First-principles data

1. CsPbBiBr6 in P312: DFT-HSE06 calculated smallest direct gap 3.953 eV
2. Ti2TaNbCu8 in No. 12: DFT-r2SCAN density of states within about 0.4 eV of the Fermi level 0.423 states/eV per atom
3. HfZrZnIn in No. 139, P = 10 GPa: DFT-r2SCAN change in volume -7.621 %
4. SnTiPtSe6 in No. 146: HISS calculated band gap 1.1 eV